Relaxed structures from a DFT study of Ir on Si's site at the Frank partial of interstitial type in Si (Fd-3m)

They can include metastable forms and reference structures, such as a clean host or a free molecule. Learned potentials proposed many of the starting structures, and made any amorphous part.

The defect in the dipole's cell (IrSi623, charge -1), relaxed in r2SCAN:
624
Lattice="20.0514 -20.3168 -0.0005 20.2121 20.3168 -0.0013 0 0 15.3992" pbc="T T T"
Si 25.353 -12.404 0.014
Si 25.372 -10.063 0.043
Si 18.655 -9.756 0.02
Si 14.124 -9.151 0.012
Si 20.905 -9.009 0.033
Si 14.145 -6.761 0.044
Si 23.347 5.915 0.048
Si 25.578 6.802 0.029
Si 18.802 9.02 0.03
Si 25.587 9.193 -0.003
Si 21.05 9.773 0.011
Si 14.321 10.056 0.048
Si 14.326 12.402 0.017
Si 27.657 -9.542 0.08
Si 27.657 -7.164 0.084
Si 20.941 -6.656 0.063
Si 29.919 -6.586 0.08
Si 23.223 -5.97 0.073
Si 16.383 -5.892 0.062
Si 29.942 -4.206 0.088
Si 23.292 -3.589 0.099
Si 16.402 -3.513 0.107
Si 25.595 -2.902 0.102
Si 11.807 -2.808 0.118
Si 18.685 -2.735 0.108
Si 25.712 -0.471 0.132
Si 21.065 2.75 0.102
Si 27.886 2.946 0.094
Si 23.345 3.531 0.087
Si 16.465 3.601 0.121
Si 16.504 5.977 0.084
Si 9.779 6.551 0.119
Si 18.783 6.668 0.063
Si 12.045 7.131 0.102
Si 12.04 9.511 0.081
Si 18.747 -0.364 0.169
Si 21.033 0.377 0.156
Si 27.936 0.506 0.237
Si 14.176 2.89 0.153
Si 9.758 4.156 0.169
Si 14.188 0.471 0.267
Si 11.921 -0.295 0.424
Si 8.284 -1.334 1.477
Si 5.994 -1.134 1.607
Si 31.375 1.438 1.558
Si 33.608 -1.104 1.672
Si 5.936 1.127 1.663
Si 33.645 1.163 1.712
Si 22.054 18.353 1.748
Si 19.705 -19.147 1.775
Si 6.381 -4.757 1.846
Si 8.502 -3.627 1.844
Si 35.736 -1.934 1.771
Si 3.823 1.952 1.754
Si 37.765 1.977 1.767
Si 22.117 16.011 1.843
Si 19.901 19.158 1.772
Si 24.109 -16.066 1.878
Si 17.546 -15.996 1.861
Si 19.743 -15.206 1.871
Si 26.44 -13.26 1.938
Si 13.097 -13.171 1.887
Si 19.751 -12.874 1.906
Si 15.275 -12.209 1.904
Si 21.986 -12.148 1.921
Si 15.286 -9.855 1.933
Si 10.818 -9.552 1.903
Si 17.515 -9.006 1.948
Si 10.863 -7.177 1.894
Si 33.306 -4.718 1.89
Si 35.601 -4.242 1.877
Si 31.215 3.725 1.883
Si 6.356 4.733 1.899
Si 33.319 4.829 1.865
Si 28.852 7.251 1.906
Si 22.201 9.034 1.938
Si 28.895 9.623 1.903
Si 24.428 9.898 1.921
Si 17.699 12.155 1.917
Si 24.43 12.255 1.888
Si 19.933 12.886 1.898
Si 26.613 13.235 1.871
Si 13.242 13.269 1.939
Si 19.923 15.218 1.862
Si 28.742 -10.454 2.011
Si 22.016 -9.811 1.954
Si 24.292 -9.187 1.97
Si 30.998 -7.508 2.001
Si 24.326 -6.823 1.995
Si 17.538 -6.645 1.982
Si 26.608 -6.211 2.008
Si 12.988 -6.021 1.973
Si 19.803 -5.873 1.991
Si 26.675 -3.805 2.026
Si 12.979 -3.587 2.033
Si 19.849 -3.509 2.023
Si 22.146 -2.783 2.025
Si 15.244 -2.732 2.039
Si 17.615 2.798 2.047
Si 24.518 2.752 2.011
Si 19.906 3.528 2.023
Si 26.748 3.67 2.021
Si 19.93 5.893 1.989
Si 26.734 6.095 1.97
Si 13.113 6.199 2.031
Si 22.192 6.671 1.97
Si 15.393 6.823 2.006
Si 8.694 7.485 2.029
Si 15.411 9.188 1.973
Si 17.686 9.818 1.952
Si 10.957 10.432 2.006
Si 28.96 -3.189 2.054
Si 29.191 -0.759 2.07
Si 22.231 -0.407 2.059
Si 24.543 0.345 2.059
Si 17.599 0.422 2.099
Si 10.794 3.15 2.129
Si 13.076 3.792 2.069
Si 15.326 -0.339 2.163
Si 10.873 0.714 2.427
Si 8.814 -0.066 3.34
Si 30.954 0.245 3.493
Si 5.01 -1.921 3.555
Si 7.134 1.595 3.585
Si 34.644 1.954 3.626
Si 20.726 -18.345 3.705
Si 32.514 -1.551 3.661
Si 2.851 -1.158 3.663
Si 36.782 -1.141 3.686
Si 2.815 1.155 3.679
Si 36.79 1.174 3.703
Si 18.877 18.358 3.698
Si 20.819 -16.003 3.792
Si 23.038 -15.268 3.806
Si 16.461 -15.22 3.794
Si 23.076 -12.954 3.843
Si 16.434 -12.897 3.826
Si 18.647 -12.093 3.836
Si 11.964 -10.211 3.83
Si 9.711 -6.527 3.809
Si 5.174 -4.209 3.763
Si 9.727 -4.139 3.793
Si 32.253 -3.855 3.826
Si 7.44 3.877 3.821
Si 29.996 4.226 3.814
Si 34.504 4.248 3.785
Si 29.996 6.6 3.827
Si 32.134 7.746 3.815
Si 27.744 10.271 3.827
Si 21.048 12.115 3.826
Si 27.784 12.632 3.804
Si 23.26 12.927 3.81
Si 16.607 12.96 3.839
Si 23.217 15.248 3.773
Si 16.629 15.275 3.801
Si 18.843 16.014 3.783
Si 25.356 -12.399 3.864
Si 25.377 -10.056 3.893
Si 18.659 -9.752 3.869
Si 27.662 -9.529 3.931
Si 14.127 -9.151 3.861
Si 20.909 -9.005 3.882
Si 27.665 -7.148 3.936
Si 14.147 -6.76 3.894
Si 20.944 -6.652 3.912
Si 29.93 -6.576 3.945
Si 23.226 -5.966 3.922
Si 16.385 -5.891 3.911
Si 23.29 -3.586 3.947
Si 21.069 2.75 3.946
Si 27.965 2.863 3.913
Si 23.348 3.528 3.929
Si 23.346 5.914 3.896
Si 16.504 5.977 3.933
Si 18.784 6.668 3.911
Si 25.571 6.813 3.888
Si 18.802 9.02 3.879
Si 25.582 9.201 3.855
Si 12.04 9.513 3.929
Si 21.05 9.773 3.86
Si 14.323 10.054 3.896
Si 14.329 12.399 3.861
Si 29.95 -4.184 3.971
Si 16.405 -3.511 3.954
Si 25.587 -2.886 3.951
Si 11.806 -2.808 3.968
Si 18.689 -2.734 3.952
Si 25.705 -0.463 3.996
Si 18.763 -0.363 4.004
Si 28.046 0.32 4.033
Si 21.057 0.376 3.979
Si 14.177 2.889 4.002
Si 16.466 3.601 3.969
Si 9.756 4.156 4.019
Si 9.779 6.551 3.969
Si 12.044 7.133 3.952
Si 14.187 0.47 4.115
Si 11.921 -0.296 4.272
Si 8.277 -1.334 5.329
Si 5.987 -1.133 5.46
Si 5.928 1.127 5.517
Si 33.684 1.165 5.542
Si 31.4 1.403 5.507
Si 19.723 -19.147 5.637
Si 35.822 -1.942 5.632
Si 33.716 -1.098 5.591
Si 3.812 1.951 5.61
Si 37.791 1.981 5.636
Si 22.05 18.353 5.597
Si 19.896 19.158 5.623
Si 24.107 -16.067 5.729
Si 17.551 -15.992 5.714
Si 19.747 -15.204 5.723
Si 13.088 -13.184 5.74
Si 10.862 -7.181 5.744
Si 6.379 -4.755 5.699
Si 33.326 -4.73 5.75
Si 35.619 -4.245 5.729
Si 8.5 -3.627 5.696
Si 31.198 3.707 5.735
Si 6.354 4.733 5.749
Si 33.32 4.81 5.725
Si 24.427 12.259 5.742
Si 19.933 12.887 5.747
Si 26.612 13.236 5.725
Si 19.923 15.219 5.712
Si 22.117 16.012 5.692
Si 26.44 -13.259 5.788
Si 19.753 -12.872 5.758
Si 15.272 -12.218 5.755
Si 21.989 -12.146 5.771
Si 15.283 -9.862 5.784
Si 22.017 -9.81 5.804
Si 10.816 -9.558 5.753
Si 24.293 -9.185 5.82
Si 17.512 -9.01 5.798
Si 24.322 -6.82 5.845
Si 17.535 -6.649 5.831
Si 12.987 -6.023 5.822
Si 19.8 -5.876 5.84
Si 26.77 3.608 5.841
Si 19.929 5.892 5.838
Si 26.738 6.054 5.803
Si 22.192 6.669 5.819
Si 28.847 7.24 5.756
Si 22.2 9.034 5.788
Si 15.412 9.186 5.822
Si 28.891 9.616 5.753
Si 17.687 9.818 5.801
Si 24.425 9.903 5.776
Si 17.7 12.155 5.766
Si 13.252 13.258 5.788
Si 28.744 -10.451 5.86
Si 31.005 -7.511 5.858
Si 26.603 -6.205 5.862
Si 26.653 -3.795 5.881
Si 12.979 -3.588 5.881
Si 19.843 -3.511 5.872
Si 28.931 -3.156 5.92
Si 22.138 -2.785 5.872
Si 15.245 -2.734 5.886
Si 22.211 -0.408 5.901
Si 24.507 0.347 5.909
Si 17.604 0.421 5.938
Si 24.513 2.748 5.854
Si 17.616 2.797 5.894
Si 19.906 3.526 5.869
Si 13.077 3.791 5.917
Si 13.114 6.197 5.878
Si 15.394 6.822 5.855
Si 8.694 7.486 5.878
Si 10.96 10.429 5.858
Si 15.329 -0.34 6.007
Si 10.795 3.149 5.978
Si 28.888 -0.705 6.159
Si 10.876 0.713 6.275
Si 8.817 -0.065 7.188
Si 30.847 0.068 7.312
Si 5 -1.918 7.408
Si 7.138 1.595 7.432
Si 32.529 -1.582 7.513
Si 2.837 -1.158 7.52
Si 2.809 1.155 7.541
Si 34.629 1.949 7.496
Si 20.718 -18.348 7.576
Si 20.816 -16.005 7.646
Si 16.463 -15.225 7.648
Si 5.17 -4.206 7.614
Si 9.729 -4.14 7.642
Si 36.806 -1.141 7.566
Si 36.781 1.174 7.555
Si 34.506 4.244 7.647
Si 23.214 15.252 7.625
Si 18.848 16.014 7.636
Si 18.895 18.358 7.564
Si 23.036 -15.269 7.657
Si 23.074 -12.956 7.693
Si 16.431 -12.902 7.678
Si 25.355 -12.401 7.714
Si 18.643 -12.098 7.687
Si 11.961 -10.219 7.68
Si 25.375 -10.058 7.743
Si 18.655 -9.757 7.72
Si 14.123 -9.156 7.712
Si 20.903 -9.011 7.732
Si 14.144 -6.765 7.744
Si 9.711 -6.529 7.659
Si 32.252 -3.877 7.676
Si 7.441 3.877 7.67
Si 29.969 4.192 7.672
Si 23.346 5.91 7.745
Si 29.99 6.58 7.675
Si 25.579 6.789 7.728
Si 32.127 7.734 7.668
Si 18.801 9.02 7.729
Si 25.587 9.186 7.698
Si 21.049 9.773 7.71
Si 14.325 10.051 7.746
Si 27.745 10.263 7.679
Si 21.045 12.116 7.677
Si 14.334 12.396 7.714
Si 27.785 12.627 7.654
Si 23.255 12.931 7.661
Si 16.611 12.958 7.692
Si 16.634 15.274 7.658
Si 27.66 -9.532 7.78
Si 27.66 -7.15 7.785
Si 20.934 -6.659 7.763
Si 29.924 -6.574 7.79
Si 23.214 -5.974 7.773
Si 16.381 -5.894 7.76
Si 29.942 -4.177 7.819
Si 23.266 -3.597 7.8
Si 16.401 -3.514 7.803
Si 25.552 -2.891 7.811
Si 11.808 -2.809 7.818
Si 18.683 -2.737 7.801
Si 21.036 0.375 7.826
Si 21.064 2.748 7.794
Si 27.913 2.829 7.789
Si 23.345 3.526 7.777
Si 16.466 3.6 7.818
Si 16.504 5.976 7.783
Si 9.779 6.55 7.817
Si 18.784 6.667 7.761
Si 12.047 7.127 7.8
Si 12.044 9.505 7.777
Si 25.556 -0.466 7.897
Si 18.75 -0.365 7.851
Si 14.178 2.889 7.851
Si 9.757 4.155 7.868
Si 27.815 0.297 8.011
Si 14.193 0.47 7.963
Si 11.925 -0.296 8.121
Si 8.281 -1.334 9.175
Si 5.991 -1.133 9.306
Si 31.332 1.341 9.317
Si 5.938 1.127 9.366
Si 33.624 1.154 9.393
Si 19.689 -19.147 9.5
Si 6.379 -4.755 9.546
Si 8.501 -3.627 9.543
Si 35.801 -1.939 9.496
Si 33.689 -1.108 9.463
Si 3.825 1.952 9.459
Si 37.743 1.972 9.513
Si 22.115 16.014 9.546
Si 22.04 18.356 9.462
Si 19.883 19.159 9.499
Si 24.109 -16.067 9.578
Si 17.542 -16 9.572
Si 19.74 -15.21 9.576
Si 26.44 -13.261 9.637
Si 13.079 -13.201 9.593
Si 19.747 -12.878 9.609
Si 15.262 -12.228 9.606
Si 21.982 -12.152 9.621
Si 15.277 -9.87 9.634
Si 10.814 -9.563 9.604
Si 17.506 -9.017 9.648
Si 10.861 -7.184 9.594
Si 33.323 -4.737 9.606
Si 35.614 -4.245 9.581
Si 31.183 3.656 9.575
Si 6.356 4.732 9.598
Si 33.3 4.789 9.578
Si 28.851 7.219 9.613
Si 22.2 9.032 9.636
Si 28.893 9.601 9.604
Si 24.426 9.898 9.617
Si 17.699 12.155 9.621
Si 24.428 12.256 9.586
Si 19.932 12.887 9.601
Si 26.611 13.237 9.571
Si 13.251 13.253 9.64
Si 19.922 15.22 9.567
Si 28.742 -10.457 9.708
Si 22.01 -9.817 9.654
Si 24.286 -9.193 9.669
Si 31.006 -7.526 9.694
Si 24.312 -6.83 9.695
Si 17.528 -6.655 9.681
Si 26.592 -6.218 9.711
Si 12.987 -6.026 9.672
Si 19.791 -5.883 9.691
Si 26.633 -3.81 9.728
Si 12.979 -3.59 9.732
Si 19.829 -3.519 9.723
Si 22.117 -2.792 9.727
Si 15.245 -2.735 9.738
Si 24.487 2.745 9.714
Si 17.615 2.796 9.744
Si 19.905 3.526 9.719
Si 26.746 3.606 9.711
Si 19.929 5.891 9.687
Si 26.731 6.049 9.659
Si 13.115 6.196 9.73
Si 22.191 6.668 9.667
Si 15.395 6.822 9.706
Si 8.694 7.483 9.727
Si 15.412 9.187 9.675
Si 17.687 9.818 9.653
Si 10.96 10.418 9.7
Si 28.909 -3.173 9.765
Si 22.145 -0.414 9.77
Si 24.405 0.345 9.792
Si 17.604 0.42 9.793
Si 10.796 3.149 9.827
Si 13.078 3.791 9.768
Si 15.329 -0.34 9.858
Si 28.837 -0.729 10.011
Si 10.879 0.713 10.123
Si 8.82 -0.067 11.036
Si 30.769 0.086 11.214
Si 5.011 -1.921 11.255
Si 7.143 1.594 11.283
Si 20.729 -18.347 11.414
Si 32.469 -1.571 11.38
Si 2.853 -1.158 11.368
Si 2.818 1.154 11.384
Si 36.695 1.169 11.427
Si 34.513 1.917 11.389
Si 18.851 18.362 11.432
Si 20.819 -16.006 11.494
Si 23.037 -15.271 11.506
Si 16.441 -15.237 11.499
Si 23.072 -12.958 11.543
Si 16.419 -12.913 11.529
Si 18.633 -12.106 11.537
Si 11.961 -10.224 11.529
Si 9.711 -6.528 11.507
Si 5.173 -4.209 11.463
Si 9.729 -4.139 11.491
Si 32.241 -3.875 11.524
Si 36.747 -1.146 11.451
Si 7.442 3.878 11.52
Si 29.982 4.148 11.532
Si 34.48 4.222 11.505
Si 30 6.548 11.529
Si 32.124 7.728 11.52
Si 25.583 9.195 11.544
Si 27.743 10.267 11.522
Si 21.047 12.114 11.527
Si 27.785 12.63 11.499
Si 23.259 12.926 11.509
Si 16.606 12.961 11.544
Si 23.216 15.248 11.473
Si 16.627 15.276 11.513
Si 18.84 16.016 11.489
Si 25.352 -12.406 11.563
Si 25.37 -10.065 11.592
Si 18.648 -9.764 11.569
Si 27.655 -9.543 11.628
Si 14.122 -9.159 11.562
Si 20.896 -9.018 11.582
Si 27.654 -7.167 11.631
Si 14.144 -6.766 11.594
Si 20.926 -6.667 11.612
Si 29.924 -6.613 11.623
Si 23.204 -5.986 11.623
Si 16.38 -5.895 11.612
Si 29.939 -4.236 11.632
Si 23.251 -3.61 11.649
Si 21.056 2.75 11.649
Si 27.908 2.809 11.642
Si 23.333 3.531 11.634
Si 23.341 5.915 11.597
Si 16.505 5.977 11.633
Si 18.785 6.666 11.611
Si 25.57 6.803 11.574
Si 18.802 9.019 11.58
Si 12.042 9.508 11.628
Si 21.05 9.771 11.56
Si 14.323 10.054 11.598
Si 14.328 12.4 11.572
Si 16.4 -3.515 11.656
Si 25.533 -2.912 11.66
Si 11.808 -2.808 11.667
Si 18.682 -2.737 11.657
Si 25.508 -0.491 11.735
Si 18.741 -0.365 11.716
Si 21.021 0.376 11.703
Si 14.178 2.89 11.702
Si 16.467 3.6 11.67
Si 9.758 4.155 11.717
Si 9.78 6.55 11.667
Si 12.046 7.129 11.65
Si 27.753 0.256 11.837
Si 14.192 0.47 11.814
Si 11.925 -0.295 11.971
Si 8.286 -1.335 13.025
Si 5.996 -1.134 13.156
Si 5.939 1.127 13.214
Si 19.703 -19.149 13.331
Si 33.465 1.123 13.284
Si 3.826 1.952 13.306
Si 37.761 1.972 13.332
Si 22.052 18.352 13.301
Si 19.9 19.157 13.334
Si 24.11 -16.066 13.428
Si 17.544 -16.001 13.414
Si 19.739 -15.21 13.422
Si 13.073 -13.209 13.445
Si 10.815 -9.557 13.45
Si 10.862 -7.18 13.442
Si 6.381 -4.757 13.396
Si 35.599 -4.243 13.432
Si 8.502 -3.627 13.393
Si 35.694 -1.93 13.373
Si 33.545 -1.136 13.392
Si 31.131 1.218 13.425
Si 6.356 4.732 13.448
Si 33.273 4.778 13.429
Si 28.852 7.236 13.447
Si 28.894 9.612 13.444
Si 24.429 12.255 13.437
Si 19.933 12.886 13.448
Si 26.613 13.235 13.42
Si 19.922 15.218 13.414
Si 22.116 16.01 13.393
Si 26.439 -13.261 13.487
Si 19.745 -12.879 13.457
Si 15.256 -12.23 13.456
Si 21.98 -12.156 13.47
Si 15.277 -9.871 13.484
Si 22.006 -9.822 13.504
Si 24.28 -9.203 13.519
Si 17.506 -9.016 13.498
Si 24.304 -6.844 13.543
Si 17.531 -6.654 13.532
Si 12.987 -6.023 13.522
Si 19.795 -5.881 13.543
Si 33.306 -4.719 13.467
Si 28.899 -3.253 13.548
Si 26.736 3.641 13.537
Si 31.171 3.591 13.453
Si 19.929 5.892 13.54
Si 26.732 6.073 13.498
Si 22.191 6.67 13.521
Si 22.201 9.034 13.488
Si 15.411 9.188 13.525
Si 17.686 9.818 13.502
Si 24.427 9.898 13.469
Si 17.699 12.155 13.47
Si 13.24 13.268 13.493
Si 28.741 -10.458 13.558
Si 30.999 -7.522 13.551
Si 26.582 -6.245 13.56
Si 26.623 -3.851 13.564
Si 12.979 -3.588 13.582
Si 19.837 -3.516 13.577
Si 22.129 -2.789 13.584
Si 15.243 -2.733 13.589
Si 22.171 -0.411 13.636
Si 24.492 2.75 13.561
Si 17.614 2.797 13.598
Si 19.904 3.527 13.575
Si 13.078 3.792 13.618
Si 13.114 6.198 13.58
Si 15.394 6.823 13.556
Si 8.694 7.482 13.577
Si 10.958 10.422 13.554
Si 28.913 -0.841 13.65
Si 15.325 -0.339 13.713
Si 24.446 0.348 13.655
Si 17.597 0.421 13.652
Si 10.796 3.15 13.677
Si 10.878 0.714 13.974
Si 8.82 -0.067 14.887
Si 5.013 -1.921 15.104
Si 7.142 1.595 15.133
Si 2.854 -1.158 15.213
Si 2.817 1.154 15.229
Si 36.735 1.167 15.239
Si 34.569 1.928 15.168
Si 20.728 -18.346 15.255
Si 20.818 -16.005 15.341
Si 16.45 -15.229 15.341
Si 5.174 -4.209 15.312
Si 9.728 -4.14 15.341
Si 32.16 -1.454 15.261
Si 36.776 -1.148 15.26
Ir 30.275 0.062 15.323
Si 34.495 4.228 15.333
Si 27.786 12.628 15.35
Si 23.217 15.248 15.322
Si 18.84 16.012 15.335
Si 18.872 18.356 15.259
Si 23.037 -15.27 15.355
Si 23.073 -12.957 15.392
Si 16.427 -12.905 15.374
Si 18.64 -12.099 15.385
Si 11.962 -10.211 15.378
Si 9.712 -6.528 15.357
Si 32.242 -3.801 15.376
Si 7.442 3.878 15.37
Si 29.977 4.229 15.371
Si 29.993 6.599 15.373
Si 32.126 7.748 15.367
Si 27.747 10.265 15.371
Si 21.047 12.115 15.376
Si 23.259 12.927 15.359
Si 16.605 12.961 15.391
Si 16.624 15.276 15.356
